Computed values

Calculations on Al substituting for Hf neighboring the Cu interstitial (Al_Hf–Cuᵢ) in m-hafnium(IV) oxide (charge +1, spin 1/2, about C1 symmetry, nucleus: Hf with 7 O at 2.07 to 2.22 Å and 1 Cu at 2.69 Å, 2.69 Å from the atom with the most spin) with DD-PBE0 on HSE06 geometries yield a net spin on the atom (in its Voronoi cell) of -0.005 electrons.
With r2SCAN on r2SCAN+rVV10 geometries, we obtain for an unsupported (101̄0) nanosheet of 6 cation layers taken from the wurtzite polymorph of ZnO (P6_3mc) (2×1 cell, bare, doped with 1 Mg for Zn per 34 Å² cell, dopants in the middle layers) (remark: not checked against measurements) a solution energy (taking up rock-salt MgO and giving off wurtzite ZnO) of 0.197 eV per Mg and a magnitude of the change on doping in the vacuum-level step of 0.00 eV.
Calculations on a C atom (in C9H21O6Ti; bonded to H, O and 2 C; one of 2 alike) of the adsorbed product of the step O-Ti(OiPr)3* + O3 → O-Ti(OiPr)2(OCMe2-OOOH)* (earlier: Ti(OiPr)4 binds at O-H and loses OiPr as iPrOH) on hydroxylated (001) surface of anatase TiO₂ with 4.7 terminal OH groups per nm² (coverage 0.78 per nm²) with r2SCAN ΔSCF on r2SCAN+rVV10 geometries (remark: not checked against measurements; the real surface's full reconstruction is left out; the product may have lower forms) yield a core-level C 1s binding-energy shift (relative to C bonded to H, O and 2 C in gaseous Ti(OiPr)4) of -0.46 eV and an initial-state part of the C 1s shift (relative to C bonded to H, O and 2 C in gaseous Ti(OiPr)4) of 0.48 eV.
With harmonic transition-state theory on r2SCAN+rVV10//rev-vdW-DF2, we obtain for Ni(iPr-amd)2(ads) → Ni(CH₃CH(CH₂)NC(CH₃)NCH(CH₃)CH₃)(iPr-amd)(ads) + H(ads) on C₂H₅-precovered (3.0 per nm²) Al/Ni-terminated NiAl(110) (1.64 nm² cell, iPr-amd: N,N'-diisopropylacetamidinate) (remark: the same calculation in rev-vdW-DF2 missed its lab check on clean surfaces' barriers; the surface itself rearranges; may be too fast, as any rise to the separated fragments isn't counted) a log10 of the forward rate constant in s⁻¹ (200 °C) of -2.6, a log10 of the forward rate constant in s⁻¹ (300 °C) of 0.1 and a log10 of the forward rate constant in s⁻¹ (400 °C) of 2.0.
Calculations on indium-doped 4H-SiC (P6_3mc) with [In_C] = 3.8×10²⁰ cm⁻³ (0.781% of that sublattice) (periodic array of neutral dopants, site beside 4 Si (hexagonal), at the undoped r2SCAN lattice, site symmetry 3m, no spin-orbit coupling) with LAK on r2SCAN geometries (remark: not checked against measurements; another form is close in energy, and other methods may prefer it) yield a magnetic moment per dopant of 1 μB, a magnetic moment on In of 0.30 μB and a magnetic moment on In's neighbors of 0.18 μB.
With r2SCAN-D4/SMD//B3LYP-D4, we obtain for the reaction of H₂O₂ with Hf(OH)₃–OHf(OH)₃ (model compound for HfO₂) in water that cleaves the Hf–O linkage but not the reagent's O–O bond (3 further explicit waters, etchant at 1 mol/L, a path on which the metal first binds the new group) (remark: this method missed its lab check; includes the metal's uptake of water; the metal may hold too few waters; forms with a further bridge, which can be much lower, were left out) a Gibbs energy of the reactant complex relative to the separated reactants (25 °C) of -81.8 kJ/mol, a Gibbs energy of the first transition state relative to the separated reactants (Hf-O forms, 25 °C) of -75.3 kJ/mol, a Gibbs energy of the first intermediate relative to the separated reactants (with the bond whole and a new group other than water on the metal, 25 °C) of -97.4 kJ/mol, a Gibbs energy of the second intermediate relative to the separated reactants (with the bond whole and a new group other than water on the metal, 25 °C) of -121.8 kJ/mol, a Gibbs energy of the third intermediate relative to the separated reactants (with the bond whole and a new group other than water on the metal, 25 °C) of -121.2 kJ/mol and a Gibbs energy of the fourth transition state relative to the separated reactants (Hf-O breaks, 25 °C) of -71.4 kJ/mol.
Calculations on 2H-CdSe (P6₃mc) with Al substituting for 2.78% of the Cd, 4.9×10²⁰ cm⁻³ (periodic array of neutral dopants, at the undoped r2SCAN+rVV10 lattice, no spin-orbit coupling) with TASK on r2SCAN geometries (remark: the same calculation in HSE06 missed its lab check) yield an optical effective mass along c (undoped host with as many electrons in rigid bands) of 0.311 m_e and an optical effective mass perpendicular to c (undoped host with as many electrons in rigid bands) of 0.357 m_e.
With r2SCAN+rVV10, we obtain for the band of the bend of CH bonded to two C and Ru (the 6th highest in wavenumber of 6 such; 3 modes per cell) at the reacting site before the step C5H5* → C5H4* + H* (earlier: Cp is adsorbed alone) on clean (0001) surface of ruthenium (1.0 nm² cell) (remark: such values missed their lab check in r2SCAN+rVV10) a harmonic wavenumber (intensity-weighted mean) of 747 cm-1 and a harmonic wavenumber with D in place of H of 555 cm-1.
With r2SCAN+rVV10//rev-vdW-DF2, we obtain for atomic I adsorbed on Si-terminated TaSi₂(101̄2) precovered with 11.8 Si per nm² (1.53 nm² cell) (remark: the same calculation in rev-vdW-DF2 missed its lab check on clean surfaces; the surface itself rearranges) a change in adsorption energy from the clean surface (positive if weaker) of 0.10 eV.
Calculations on an O atom (neighbours Zn at 2.04 Å (which has 5 O), In at 2.06 Å (6 O), In at 2.13 Å (6 O), Ga at 2.25 Å (5 O)) in amorphous In-Ga-Zn oxide (In:Ga:Zn = 3:1:2) (defect-free, quenched sample 7, 1 eV broadening, energy scale calibrated to ZnO's measured peak) with LAK with a full core hole on r2SCAN geometries (remark: not checked against measurements; a learned potential made the glass) yield a peak cross-section of the O K-edge absorption (1st of 4 peaks) of 0.68 Mb, a peak cross-section of the O K-edge absorption (2nd of 4 peaks) of 0.78 Mb, a peak cross-section of the O K-edge absorption (3rd of 4 peaks) of 0.85 Mb and a peak cross-section of the O K-edge absorption (4th of 4 peaks) of 0.63 Mb.
With harmonic transition-state theory on optB88-vdW//rev-vdW-DF2, we obtain for the surface step (CH₃)₂NNH₂* → N(CH₃)₂* + NH₂* on Mo (110) precovered by 2.3 (EtCp) per nm² (1.75 nm² cell) (remark: the same calculation in rev-vdW-DF2 missed its lab check on clean surfaces' barriers; any barrier to entering the layer is left out; may be too fast, as any rise to the separated fragments isn't counted) a log10 of the reaction probability per collision from the gas (300 °C, if the layer doesn't block it) of -0.3.
With DFT (r2SCAN), we obtain for an In atom (bonded to 6 O; 3.24 Å from the defect) at interstitial H (charge -1; as H on metal; nearest metals Zn at 1.6 Å, In at 1.9 Å, Zn at 2.2 Å, In at 3.2 Å and In at 3.2 Å) in amorphous In-Zn mixed oxide with a molar In-to-Zn ratio of 1:1 (remark: such values missed their lab check, which had only other elements; a learned potential made the glass; usually not the lowest form at this charge) a quadrupole coupling C_Q of ¹¹⁵In of 172 MHz and a field-gradient asymmetry η of 0.49.